Calculated properties

[DFT-r2SCAN] Ga4 Pt3 (C2/m): interband contribution to ε_2 at 3 eV = 13, interband contribution to ε_2 at 5 eV = 7.5
[DFT-r2SCAN] LaIrInGa4 (P4/mmm): interband contribution to ε_2 at 3 eV = 17, interband contribution to ε_2 at 5 eV = 9.6